With DFT-PBEsol, we obtain for MnSe (P6$_{3}$/mmc, #194) (remark: not the ground state) a mean density of states in a window of roughly ±0.4 eV centred on E$_{F}$ of 0.805 states/eV per atom, a spin polarization P close to the Fermi level of -13.84 % and a max. atomic spin moment m$_{s}$ of 3.600 μB.
Calculations on NiPtSi (P4/nmm, #129) with PET-OMat-S (machine-learned potential) yield a mean atomic volume of 12.9 Å³ per atom.
Calculations on MgZrCo$_{2}$Ni$_{2}$ (Imm2, #44) (superlattice with 1/1 periodicity) with PET-OMat-S (machine-learned potential) yield a shear modulus (VRH average) of 70.46 GPa, a VRH-averaged elastic modulus E of 181.2 GPa, an ω$_{max}$(Γ) of the simulation cell of 335.2 cm-1, a Poisson's ratio (Voigt–Reuss–Hill average) of 0.286, a v$_{L}$ (polycrystal) of 5.696 km s⁻¹ and a transverse elastic wave velocity in the polycrystal of 3.118 km s⁻¹.
With DFT-r2SCAN, we obtain for Mg$_{2}$C$_{3}$ (C2/m, #12) an average distance between Mg and its 6 nearest neighbours of 2.349 Å.
With DFT-PBEsol, we obtain for CaCoAuSiGe (Imm2, #44) (superlattice with 3/3 periodicity) a mean density of states in a window of roughly ±0.4 eV centred on E$_{F}$ of 0.580 states/eV per atom, a spin polarization P close to the Fermi level of -16.34 % and a max. atomic spin moment m$_{s}$ of 1.101 μB.
Calculations on La$_{2}$Au$_{8}$InAg (P-4m2, #115) (superlattice with 1/1 periodicity) with mTASK yield a theoretical band gap E$_{g}$ of 0.00 eV.
Calculations on Mg$_{2}$Ag$_{2}$AsP (P4mm, #99) (superlattice with 3/3 periodicity) with DFT-PBEsol yield a mean atomic volume of 18.0 Å³ per atom.
Calculations on CsKTl$_{2}$Pb$_{2}$ (P4mm, #99) with r²SCAN+D3(BJ) (remark: doubtful: it includes the strain energy of another functional's geometry) yield a ΔH$_{f}$ of -0.21 eV/atom.
Calculations on Ca2Mg2TaNbN6 (P1) (2 + 2 superlattice) with DFT-HSE06 yield a theoretical band gap E$_{g}$ of 2.34 eV.
Calculations on FeNi$_{4}$ (I4/m, #87) with DFT-PBEsol yield a total magnetic moment per atom of 1.01 μ_B/atom. As measured, Fe0.2Ni0.8 (alloy, Fm-3m) has a saturation moment per atom of 1.04 μB.
With DFT-r2SCAN, we obtain for InCrFBrCl (Pmmm, #47) (superlattice with 1/1 periodicity) a mean density of states in a window of roughly ±0.4 eV centred on E$_{F}$ of 0.148 states/eV per atom, a spin polarization P close to the Fermi level of 99.85 % and a max. atomic spin moment m$_{s}$ of 3.765 μB.
With DFT-r2SCAN, we obtain for CrCo$_{2}$Ru (I-4m2, #119) a mean density of states in a window of roughly ±0.4 eV centred on E$_{F}$ of 1.282 states/eV per atom.